r2SCAN meta-GGA predicts that ordered Sn0.6Si0.4 (space group R-3m) (+1% biaxial strain in the (0001) plane) has a relative change in the (0001) interplanar spacing of -0.422 %.
rev-vdW-DF2 predicts that MnS2 (space group P-3m1) (+3.6% biaxial strain in the (0001) plane) has a relative change in the (0001) interplanar spacing of -2.800 %.
r²SCAN+D3(BJ) gives NbPt3S8 (space group P-3m1) (+3.6% biaxial strain in the (0001) plane) a relative change in the (0001) interplanar spacing of -5.190 %.
r²SCAN+D3(BJ) gives 1T-PtSe2 (space group P-3m1) (+2.25% biaxial strain in the (0001) plane) a relative change in the (0001) interplanar spacing of -4.780 %.
r2SCAN meta-GGA gives InSc2Al4N7 (space group R3m) (-2% biaxial strain in the (0001) plane) a relative change in the (0001) interplanar spacing of 0.948 %.
r2SCAN meta-GGA predicts that Hf2Zr3N4 (space group P-3m1) (-1.5% biaxial strain in the (0001) plane) has a relative change in the (0001) interplanar spacing of 1.080 %.
HSE06 hybrid DFT gives Ga3Al4P6As (space group R3m) (+2.4% biaxial strain in the (0001) plane) a relative change in the (0001) interplanar spacing of -0.947 %.
r2SCAN meta-GGA predicts that Ga4Al2N3AsP2 (space group R3) (+1.6% biaxial strain in the (0001) plane) has a relative change in the (0001) interplanar spacing of -0.734 %.
HSE06 hybrid DFT predicts that ilmenite-type ZnTiO3 (+1% biaxial strain in the (0001) plane) has a relative change in the (0001) interplanar spacing of -0.790 %.
r²SCAN+rVV10 gives Sb4S3 (space group R-3m) (-1% biaxial strain in the (0001) plane) a relative change in the (0001) interplanar spacing of 2.177 %.
HSE06 hybrid DFT gives Cd5Zn2Se7 (space group R3m) (+1.5% biaxial strain in the (0001) plane) a relative change in the (0001) interplanar spacing of -1.129 %.
r2SCAN meta-GGA gives Y3NiLiCuAl3 (space group P-62c) (+0.8% biaxial strain in the (0001) plane) a relative change in the (0001) interplanar spacing of -0.741 %.